| formula | symmetry | system | functional | remark | substitution energy [eV] |
|---|---|---|---|---|---|
| rhombohedral La$_2$NiRu$_3$ | R-3m, #166 | hafnium substituting for lanthanum, 1 of 8 replaced | GGA-PBEsol | - | -0.13 |
| δ-O$_3$SiSr | - | yttrium substituting for strontium (site 3 of 3), 1 of 6 replaced | HSE | doubtful: it includes the strain energy of another functional's geometry | 1.34 |
| Cs2Sr2AsBi | P4mm | Sn substituting for Bi, 1 in 4 | r²SCAN+D3(BJ) | - | 1.76 |
| In5AlP6 | Pmm2 | Mg substituting for In (site 2 of 3), 1 in 10 | GGA-PBEsol | - | 0.22 |
| orthorhombic Pb$_2$Se$_3$Sn$_2$Te | Pmmm, #47 | gallium substituting for tin, 1 of 8 replaced | HSE | doubtful: it includes the strain energy of another functional's geometry | 0.43 |
| rhombohedral La$_2$Sc$_3$ | R-3m, #166 | zirconium substituting for scandium (next to 3 La and 9 Sc), 1 of 21 replaced | PET-OMAD-S (machine-learned potential) | - | -0.23 |
| orthorhombic Ag$_2$Au | Immm, #71 | cadmium substituting for gold, 1 of 9 replaced | HSE | doubtful | -0.06 |
| L12 TaIr3 | Pm-3m | Mn substituting for Ta, 1 in 8 | vdW-DF | doubtful: it includes the strain energy of another functional's geometry | 2.03 |